Computed values

With transition-state theory on HSE06-D3(BJ)//r2SCAN+rVV10, we obtain for the reaction NH3(g) + C2H5* → NH2* + C2H6(g) (exchange with a surface group; the molecule's H atom bonds to the surface group's C atom, and the rest of the molecule stays on the surface) at a surface In atom on otherwise clean (10-10)-oriented InN surface (a neighbouring N bears H, 1.61 nm² cell) (remark: not checked against measurements; the barrier may be largely the molecule's release from another site) a log10 of the gas-surface reaction rate in s⁻¹ per free site at a reactant gas pressure of 1 Torr and 400 °C of 1.2, a log10 of the gas-surface reaction rate in s⁻¹ per free site at a reactant gas pressure of 1 Torr and 550 °C of 1.4, a log10 of the gas-surface reaction rate in s⁻¹ per free site at a reactant gas pressure of 1 Torr and 700 °C of 1.5, a log10 of the rate constant in s⁻¹ from the adsorbed state at 400 °C of 1.4, a log10 of the rate constant in s⁻¹ from the adsorbed state at 550 °C of 3.5 and a log10 of the rate constant in s⁻¹ from the adsorbed state at 700 °C of 4.9.

With PBEsol on HSE06 geometries, we obtain for the F-N pair (FO–NO) in theta-Al2O3 (charge -1, spin 1/2, on the O site with 3 Al at a mean 1.83 Å and the O site with 4 Al at a mean 1.93 Å, about C1 symmetry, nucleus: Al with 6 O at 1.78 to 2.04 Å, 3.23 Å from the atom with the most spin) (remark: this charge is never the stable one) a quadrupole coupling constant C_Q(²⁷Al) of -7.82 MHz and a Voronoi atomic spin population ρ of 0.014 electrons.

With GGA-PBEsol, we obtain for the band of the torsion of OH bonded to Ga (one mode per cell) at the reacting site before the step O-H* + WF6 → O-WF5* + HF on a-InGaZnO4 terminated by OH at an areal density of 6.9 nm⁻² (1.2 nm² cell) (remark: not checked against measurements; one small patch, and a learned potential made the glass) an infrared intensity per cell for polarization perpendicular to the surface of 0.2 km/mol.

With r²SCAN, we obtain for a Ni-on-Mg substitution (NiMg) in ordered Mg0.125Zn0.875Se (F-43m, no. 216) (an ordered alloy) a nearest-neighbor Ni-Se distance (charge state +1) of 2.37 Å, a distance of the Ni atom from the lattice site, charge +1 of 0.03 Å, a nearest-neighbor Ni-Se distance (charge state 0) of 2.40 Å, a distance of the Ni atom from the lattice site, charge 0 of 0.09 Å, a nearest-neighbor Ni-Se distance (charge state -1) of 2.38 Å and a distance of the Ni atom from the lattice site, charge -1 of 0.07 Å.